Calculations on Al2NP (R3m) (+1.5% biaxial strain in the (0001) plane) with CHGNet 0.3.0 (machine-learned potential) (remark: doubtful: it relaxed to a cell whose proportions differ from the given one's by over 8%; without LO-TO splitting) yield a top optical phonon of 476 cm⁻¹.

With PET-MAD-S 1.6 (machine-learned potential), we obtain for NbZr2CN2 (Immm, no. 71) a lowest optical phonon at the zone centre (negative if imaginary) of 145.2 cm⁻¹.